First-principles data

r2SCAN+D3(BJ) run on V5Sn (Cmmm) finished: volume = 14.2 Å³ per atom
DFT-PBEsol run on orthorhombic CaNiSi2 (Cmcm) finished: lowest optical phonon at the zone centre (negative if imaginary) = 122.3 cm⁻¹
WC run on tetragonal Ca3Y (P4/nmm), (101) facet, 11.1-Å-thick slab finished: density of states within about 0.2 eV of the Fermi level = 1.315 states/eV per atom
DFT-PBEsol run on cubic Sc7Y (Fm-3m), lanthanum at the yttrium position, 1/4 substitution finished: substitution energy = 0.04 eV
MACE-MPA-0 (machine-learned potential) run on trigonal AuBiNiSn (P3m1) finished: bulk modulus = 83 GPa
r2SCAN+rVV10 run on tetragonal C3Si5 (I-42m), neutral silicon self-interstitial, C-rich case, periodic cell with 32 atoms finished: formation energy = 5.45 eV
PBEsol+DMFT run on orthorhombic GeNbTa (Pnma), (001) facet, 4.2-Å-thick slab finished: largest lasting moment of a d shell in the paramagnet = 0.088 μB, largest instantaneous moment of a d shell = 1.745 μB, mass enhancement of the quasiparticles = 1.053
DD-PBE0 run on CaMnGe2O7 (C2), neutral Ar interstitial, 33-atom cell (remark: doubtful: the cell, or its vacuum, may be too small for this result) finished: calculated widest gap near the Fermi level = 3.070 eV, calculated gap between filled and empty levels = 3.070 eV
DFT-PBEsol run on hexagonal Hf6Sn2Zn (P-62m), (10-10) facet, 13.2-Å-thick slab finished: density of states within about 0.2 eV of the Fermi level = 1.052 states/eV per atom
optPBE-vdW run on hexagonal Cu4InMn (P63mc), (10-10) facet, 12.7-Å-thick slab finished: work function = 4.60 eV
vdW-DF3-opt1 run on orthorhombic Ba2Si (dibarium silicide) (Pnma), (001) facet, 19.9-Å-thick slab finished: surface energy = 0.55 J/m²
MS1 run on orthorhombic La7Sr (Immm), (100) facet, 9.2-Å-thick slab finished: density of states within about 0.2 eV of the Fermi level = 1.603 states/eV per atom
DFT-r2SCAN run on monoclinic C3N6ScY (Cm) finished: bulk modulus = 117 GPa
DFT-HSE06 run on trigonal Se (P3121), Cu substituting for Se, 5.56% Cu finished: calculated widest gap near the Fermi level = 0.493 eV, calculated gap between filled and empty levels = 0.000 eV [experiment: undoped Se (hexagonal, P3121): band gap = 1.74 eV (300 K, direct)]
Hartree-Fock run on hexagonal CsMnBr3 (cesium manganese bromide) (P63/mmc) (remark: not the ground state) finished: net magnetic moment = 1.00 μB per atom
DFT-HSE06 run on monoclinic FeNi8Pt2 (C2/m) finished: net magnetic moment = 0.93 μB per atom
DFT (LDA) run on Mn3Fe4Co (Pmm2) finished: density of states within about 0.4 eV of the Fermi level = 1.247 states/eV per atom, largest spin moment on one atom = 0.007 μB
r2SCAN+SOC run on orthorhombic Rh6ScZr5 (Cmmm), (010) facet, 6.9-Å-thick slab finished: density of states within about 0.2 eV of the Fermi level = 0.597 states/eV per atom
r2SCAN+SOC run on WP2 (C2/m) (remark: doubtful: it includes the strain energy of another functional's geometry) finished: formation energy = -0.36 eV per atom
DFT-PBEsol run on orthorhombic AsGa5N2P2 (Imm2), (100) facet, 5.5-Å-thick slab (remark: doubtful) finished: work function = 4.70 eV
DFT-HSE06 run on La3Si2C2 (I4/mmm), (100) surface, 3.8 Å film finished: calculated band gap = 0.00 eV
DFT-HSE06 run on rhombohedral F3In2O3TlW (R3) finished: onset of strong absorption (10 per μm) = 3.643 eV, reflectance at 589 nm = 13.55 %, refractive index at 589 nm = 2.165, extinction coefficient at 589 nm = 0.000, refractive index at 193 nm = 1.768, extinction coefficient at 193 nm = 1.179
DFT-HSE06 run on rhombohedral LaSeTeTl (R3m), (11-20) facet, 4.5-Å-thick slab finished: calculated smallest direct gap = 2.793 eV
r2SCAN+SOC run on rhombohedral NiTe (nickel(II) telluride) (R3m), phosphorus at the tellurium position, 1/15 substitution (remark: doubtful: it includes the strain energy of another functional's geometry) finished: substitution energy = 0.04 eV